Q: What does PBE give for a nanosheet of GeBiInTe4 (uniaxially strained by -1.2% along a shortest lattice vector) (remark: doubtful: the cells may differ in a second way, such as a distortion that only some of them made, so their differences needn't come from the stated change)?
A: The elastic strain energy is -0.435 meV atom⁻¹ and the uniaxial stress (tension positive) is -0.266 N/m.

Task: estimate the PBE result for NaHF2 [R-3m].
Answer: one-third of the trace of the high-frequency dielectric tensor 1.734

Q: What does PBE give for ScAlN2 [R-3m]?
A: The static dielectric constant ε0 is 33.7.

Q: What does r2SCAN give for LaNbO4 [P2/c] (remark: doubtful: it includes the strain energy of another functional's geometry)?
A: The heat of formation is -3.48 eV per atom.

Q: What does SevenNet-0 (machine-learned potential) give for Ga3AlP4 [R3m] ((0001) biaxial strain, ε = -1.2%)?
A: The average volume per atom is 20.6 Å³ per atom.

Q: What does PBE+D3(BJ) give for In2Sb2Se3Te3 [R3m]?
A: The volumetric mass density is 6.455 g/cm^3, the average nearest-neighbor distance is 2.889 angstrom, the cell length a is 4.131 angstrom, the c-axis length is 57.07 angstrom and the average distance from the In site to its 6 nearest neighbors is 2.864 angstrom.

Q: What does PBEsol give for Ba3WO6 [R-3] (remark: doubtful)?
A: The direction-averaged hole mass mh (harmonic mean) is 3.783 mₑ.

Q: What does MACE-MPA-0 (machine-learned potential) give for LaAlO3 [P3m1] (remark: doubtful: the cell is unstable against strain in DFT)?
A: The stiffness matrix element C11 is 146.2 GPa, the stiffness matrix element C12 is 106.7 GPa, the stiffness matrix element C13 is 28.78 GPa, the stiffness matrix element C33 is 24.33 GPa and the stiffness matrix element C44 is 31.82 GPa.

Q: What does PBEsol give for BaPtSi [P213]?
A: The heat of formation is -0.95 eV per atom.

Q: What does PBEsol give for Ga2AlAs3 [P-4m2] ((110) biaxial strain, ε = +4.5%) (remark: doubtful: the gap is so narrow that the bands may be inverted)?
A: The direction-averaged hole mass mh (harmonic mean) is 0.044 mₑ.

Q: What does PBEsol give for double perovskite Ba2YBiO6 [Fm-3m]?
A: The G_VRH is 72.57 GPa, the VRH-averaged elastic modulus E is 182.9 GPa, the stiffness matrix element C11 is 255.5 GPa, the stiffness matrix element C12 is 62.61 GPa and the stiffness matrix element C44 is 59.91 GPa.

Task: estimate the MACE-MPA-0+D3(BJ) (machine-learned potential) result for H2CdO2 [P-3m1] (-1% uniaxial strain along [0001]).
Answer: elastic strain energy 0.165 meV atom⁻¹ and uniaxial normal stress (compression negative) -0.534 GPa

Task: estimate the PET-OMat-S (machine-learned potential) result for B2AlAsSb2 [P3m1].
Answer: wavenumber of the lowest-lying optical phonon at the Brillouin zone centre (negative if imaginary) 74.86 1/cm

Task: estimate the PBEsol result for MgNi2O4 [Fd-3m].
Answer: net magnetic moment μ 0.29 μB/atom

Task: estimate the LDA result for RbKH4N2 [Pm] ([100] axis strained uniaxially by -0.75%).
Answer: average electron effective mass 0.39 mₑ

Task: estimate the PET-MAD-S 1.6 (machine-learned potential) result for Mo3Ru3P2 [Pm].
Answer: average volume per atom 14.3 Å³ per atom

Q: What does SevenNet-l3i5 (machine-learned potential) give for Sr2LaTaO6 [Pmm2]?
A: The wavenumber of the lowest-lying optical phonon at the Brillouin zone centre (negative if imaginary) is -30.97 1/cm.

Q: What does rVV10 give for TiTaSe2Te2 [P-6m2]?
A: The volumetric mass density is 6.954 g/cm^3, the average nearest-neighbor distance is 2.725 angstrom, the cell length a is 3.606 angstrom, the c-axis length is 13.61 angstrom and the average distance from the Ti site to its 6 nearest neighbors is 2.790 angstrom.

Q: What does PBEsol give for Ag4SeTe [Pc] (0.5 GPa)?
A: The average volume per atom is 20.5 Å³ per atom.

Task: estimate the HSE06 result for CsLiCdF4 [P4/mmm].
Answer: calculated Eg 4.98 eV

Task: estimate the revPBE result for Cu2TeSe [P-6m2] (remark: without LO-TO splitting).
Answer: maximum zone-center phonon frequency (no LO-TO splitting) 156 1/cm

Q: What does PBE give for In2Ga2AlN5 [C2221]?
A: The average electron effective mass is 0.10 mₑ.

Q: What does r2SCAN give for ScCu2InO4 [P-3m1]?
A: The stiffness matrix element C33 is 373.8 GPa, the stiffness matrix element C44 is 19.83 GPa, the polycrystalline Poisson's ratio ν (Hill average) is 0.362, the polycrystalline longitudinal elastic wave velocity vl is 6.082 km/s, the speed of sound (shear waves, polycrystal) is 2.832 km/s and the θD from elastic constants is 401.9 K.

Task: estimate the RPBE+U result for Na2NiTiO4 [P2/m].
Answer: largest on-site spin moment 1.795 μ_B

Task: estimate the GFN1-xTB (tight binding) result for Al3PAs2 [I-4m2] (remark: without LO-TO splitting).
Answer: maximum zone-center phonon frequency (no LO-TO splitting) 401 1/cm

Task: estimate the LDA result for AlGaO3 [R3c] (+3.6% biaxial strain in the (0001) plane, other dimensions held).
Answer: wavenumber of the lowest-lying optical phonon at the Brillouin zone centre (negative if imaginary) 176.3 1/cm, one-third of the trace of the high-frequency dielectric tensor 3.918, directionally averaged long-wavelength refractive index 1.980 and birefringence (ne − no) -0.052

Q: What does PBE give for TiSi5N8 [R-3m]?
A: The average volume per atom is 8.9 Å³ per atom.

Task: estimate the PBEsol result for Al3V3N8 [P-6].
Answer: DOS within ~0.4 eV of EF 0.165 states/eV per atom

Task: estimate the EAM (force field) result for FeCo2Pt4 [R-3m].
Answer: average volume per atom 13.2 Å³ per atom

Q: What does GW (G₀W₀@PBE) give for SrO2 [I4/mmm] (constrained to the BaO2 lattice)?
A: The calculated Eg is 4.85 eV.

Q: What does mBJ give for Cd2ZnTe3 [Cm] ([001] axis strained uniaxially by -1%)?
A: The average electron effective mass is 0.15 mₑ.

Q: What does PBE give for IrAuGe2 [Pmn21]?
A: The average volume per atom is 17.3 Å³ per atom.